DFT results

Crystal  Symmetry  System  Theory  Remark  Ionization potential [eV]
orthorhombic O₃Sr(100) surface  Aea2  14.7 Å film  mBEEF  -  4.45
monoclinic FLiO₃S  C2/m  free-standing 2D crystal, 1 layer  r2SCAN+rVV10  -  8.44
tetragonal HgMgTe₂(110) surface  I4̄2d  13.7 Å film  HISS  -  6.09
tetragonal Cl₅Fr₂OTa(100) surface  I4mm  7.1 Å film  SOGGA  -  6.54
monoclinic I₆InY  C2  free-standing 2D crystal, 3 layers  DFT (r2SCAN)  -  6.72
HgPb2Br4  C2/m  (001) surface, 21.7 Å film  SOGGA  -  6.40
HgZn2S2Se  R3m  (11-20) surface, 5.9 Å film  DFT-PBEsol  -  5.88
monoclinic AlBiCa₂O₆(010) surface  P2₁/c  8.4 Å film  r2SCAN+D3(BJ)-ATM  -  6.06
Al5P2AsSb2  Imm2  (100) surface, 8.2 Å film  DFT-PBEsol  -  5.31
BGaNP  -  neutral Ga-on-B antisite defect (Ga_B) in a sheet, 32-atom cell  PBEsol+D3  doubtful  5.36
MgCd3Se3Te  P3m1  (11-20) surface, 10.9 Å film  DFT (r2SCAN)  -  5.74
monoclinic InS₃Si  C2/m  free-standing 2D crystal, 2 layers  rev-vdW-DF2  -  6.13
rhombohedral BeS₂Se₂Zn₃(112̄0) surface  R3m  7.6 Å film  HSE03  -  6.51
trigonal H₆LiRb₂Rh(112̄0) surface  P3̄m1  5.9 Å film  hybrid DFT (HSE06)  -  4.93
trigonal HgMg₂Te₄Zn(112̄0) surface  P3m1  4.5 Å film  hybrid DFT (HSE06)  -  6.18
orthorhombic BaMgS₂(001) surface  Pnma  20.7 Å film  r2SCAN+rVV10  -  5.95